{"compound": "zinc-blende boron nitride", "system": "(C_{N}–Mg_{B}) defect complex, charge -1, spin 1/2, about C3v symmetry, nucleus: N with 3 B at 1.50 Å and 1 Mg at 1.83 Å, 3.04 Å from the atom with the most spin, mean of 3 alike", "method": "HSE06", "¹⁴N principal hyperfine coupling constant (smallest in magnitude) [MHz]": 1.17, "intermediate-magnitude principal value of the ¹⁴N hyperfine tensor [MHz]": 1.18, "largest-magnitude principal value of the ¹⁴N hyperfine tensor [MHz]": 3.94, "core contribution to A_iso(¹⁴N) [MHz]": -0.72}
{"compound": "2H-aluminium nitride", "system": "Na_{Al} center, charge +2, spin 1, about C3v symmetry, nucleus: N with 3 Al at 1.89 to 1.92 Å and 1 Na at 2.21 Å, with the most spin, mean of 3 alike", "method": "HSE06", "remark": "the ground state is unsure; may be spin-contaminated", "¹⁴N principal hyperfine coupling constant (smallest in magnitude) [MHz]": -8.22, "intermediate-magnitude principal value of the ¹⁴N hyperfine tensor [MHz]": -8.42, "largest-magnitude principal value of the ¹⁴N hyperfine tensor [MHz]": 46.0, "core contribution to A_iso(¹⁴N) [MHz]": -17.9}